First-principles data

EtNH2 adsorbed on bare Ru(0001), adsorbed as the whole molecule, 0.99 per square nanometre | r2SCAN+rVV10 | slab deformation energy 0.05 eV | molecular deformation energy on adsorption 0.02 eV | interaction energy of the deformed adsorbate and surface -1.65 eV | nonlocal dispersion contribution to the adsorption energy -0.34 eV
NiSi (space group Pmmn), with the a axis shorter than b | RPBE + Boltzmann transport (remark: the same calculation in r2SCAN missed its lab check) | ρa(673 K), phonon-limited 31.3 μΩ·cm | ρb(673 K), phonon-limited 29.9 μΩ·cm | ρc(673 K), phonon-limited 19.3 μΩ·cm | orientationally averaged phonon-limited resistivity at 673 K 25.6 μΩ·cm
Ir(111), with a quarter layer of O in fcc hollows (2×2), C atom (in C14H17Ru; bonded to 2 H and 2 C; one of 2 alike) of the adsorbed product of the step Ru(EtCp)2 → C14H17Ru* + H* (Ru(EtCp)2 dissociates at a C-H bond of an ethyl's CH3), coverage 0.98 per nm² | PBEsol ΔSCF on r2SCAN+rVV10 geometries (remark: its lab check passed, but had no case like this; the product may have lower forms) | C 1s core-level binding energy (CLBE, Fermi-level reference, aligned to one measured peak) 283.70 eV
the reaction SiHCl3* → SiHCl2* + Cl* on Ni(111) | optB88-vdW//rev-vdW-DF2 (remark: the same calculation in rev-vdW-DF2 missed its lab check; it probably has a faster way to split; the saddle is mainly another motion than the bond's breaking) | energy barrier for the surface reaction from the adsorbed initial state 0.37 eV | transition-state energy referenced to the vapour-phase reactant -0.19 eV
Al(N(CH3)2)Cl on the Al-terminated RuAl(100) surface | r2SCAN+rVV10//rev-vdW-DF2 (remark: the same calculation in rev-vdW-DF2 missed its lab check) | ΔE_form, energy zero set by solid Al and CH4, NH3, HCl and H2 gases -0.81 eV
ZrO2:Cr (Pca2₁, 6.25% cation-site substitution, 1.56% of O sites vacant for charge balance), at zero stress, one Zr30Cr2O63 SQS realization, spatially uniform switching, roles of polar and spacer layers exchanged | LDA (remark: the same calculation in r2SCAN+rVV10 missed its lab check; real films switch at far lower fields) | intrinsic coercive field for forward switching, from the steepest slope of the energy path 8.2 MV/cm | intrinsic coercive field from the maximum slope of the switching path, backward 5.6 MV/cm
the aqueous oxidation of the Si-H bond of Si(SiH3)2F-H (a cluster model of silicon) by peracetic acid, 3 further explicit waters, etchant at 1 mol/L, multistep oxidation | ωB97M-V/C-PCM//B3LYP-D4 (remark: this method missed its lab check) | complexation free energy at 25 °C (reactant complex minus separated reactants) 26.4 kJ/mol | ΔG(separated reactants → TS1) for Si-O formation with 2 H transfers at 25 °C 52.2 kJ/mol | free energy ΔG of the reaction intermediate referenced to infinitely separated reactants (adduct, 25 °C) 52.1 kJ/mol | ΔG(TS2) vs. separated reactants (O–H formation, Si–H and O–O scission, H transfer, 25 °C) 103.3 kJ/mol | Gibbs free energy of the product complex relative to the separated reactants at 25 °C -412.5 kJ/mol
Ga,F-codoped polar orthorhombic ZrO2 (Pca2₁) with Ga on 3.12% of cation sites and F on 1.56% of anion sites, stress-free, one Zr31GaO63F SQS, homogeneous ferroelectric reversal, oxygen shifting across the cation planes via the Pbcm phase | r2SCAN+rVV10 | volume per cation site at the transition state 32.98 Å^3 | computed bandgap (at the transition state) 4.46 eV
the reaction AlF3* → AlF2* + F* on Mo(111) | optB88-vdW//rev-vdW-DF2 (remark: the same calculation in rev-vdW-DF2 missed its lab check) | energy barrier for the surface reaction from the adsorbed initial state 0.89 eV | transition-state energy referenced to the vapour-phase reactant -2.31 eV
fragmentation of Rh(211)-bound BH2OC(CF3)(CHC(CF3)(O)) into BH2 and hexafluoroacetylacetonate (hfac) adsorbates, hfac: hexafluoroacetylacetonate | rev-vdW-DF2 (remark: not checked against measurements) | reaction energy at infinite separation of the adsorbed species 0.09 eV
Ge (Fd-3m) with Bi on 0.463% of the Ge sites (2.0×10²⁰ cm⁻³), periodic array of neutral dopants, at the undoped r2SCAN lattice, no spin-orbit coupling, conduction band edge taken at L | TASK on r2SCAN geometries (remark: the same calculation in HSE06 missed its lab check) | increase in the optical gap ΔEg,opt (undoped host, rigid bands, equal electron density) 0.299 eV | optical effective mass of the undoped host in the rigid-band approximation at the same electron concentration 0.140 m_e | unscreened plasma energy of the undoped host in the rigid-band approximation at the same electron concentration 1.41 eV
Al3V (space group I4/mmm), V on Al's site paired with one Al vacancy, D022 structure | PBEsol (remark: the same calculation in r2SCAN missed its lab check on diffusion in compounds; uses lower magnetic states in which it wasn't relaxed) | effective defect formation energy in the stoichiometric compound at 300 °C 2.81 eV